Calculated properties

Ru(0001)/a-SiO₂/Ru(0001) MIM structure with 1.1 added oxygen atoms per nm², Si atom (bonded to 3 O at 1.60 to 1.62 Å and 1 F at 1.61 Å; bonded to the added F; 2.9 Å into the amorphous SiO2 from the electrode's outer plane) at F on O's site (2.4 Å into the amorphous SiO2 from the electrode's outer plane) in a stack by LAK ΔSCF on r2SCAN geometries (remark: atoms' shifts narrowly missed their lab check; one small model of the interface; the oxide's binding energies are probably too high) => Si 2p CEBE (zero at EF, scale calibrated to one measured line) 103.52 eV
SiO₂/Si(001) (biaxial strain: 1.5%, compressive), mean line of the regular Si atoms inside the Si in a stack by PBEsol ΔSCF on HSE06 geometries (remark: one small model of the interface) => EB(Si 2p) relative to E_VBM(Si), calibrated to one measured peak 99.63 eV
metal-insulator-metal stack (amorphous SiO₂, TiN(001) electrodes, O excess of 1.7 atoms/nm²), Si atom (bonded to 5 O at 1.71 to 1.90 Å and 1 N at 1.98 Å; bonded to the added O; 2.1 Å into the amorphous SiO2 from the electrode's outer plane) at interstitial O (2.0 Å into the amorphous SiO2 from the electrode's outer plane) in a stack by r2SCAN ΔSCF (remark: atoms' shifts narrowly missed their lab check; one small model of the interface; the oxide's binding energies are probably too high) => Si 2p CEBE (zero at EF, scale calibrated to one measured line) 103.03 eV
SiO₂ on Si₀.₇₅Ge₀.₂₅(001) pseudomorphic to Si, mean line of the regular Si atoms inside the amorphous SiO2 in a stack by r2SCAN ΔSCF on HSE06 geometries (remark: one small model of the interface; the alloy is an ordered stand-in; includes this model's interface dipole) => Si 2p core-level binding energy with respect to the valence band maximum of Si₀.₇₅Ge₀.₂₅, calibrated against one experimental line 103.83 eV
HfO₂/SiO₂ (IL)/Si(001), mean line of the regular Si atoms inside the amorphous SiO2 on the channel's lower face in a stack by PBEsol ΔSCF on HSE06 geometries (remark: one small model of the interface; includes this model's interface dipole) => EB(Si 2p) relative to E_VBM(Si), calibrated to one measured peak 103.20 eV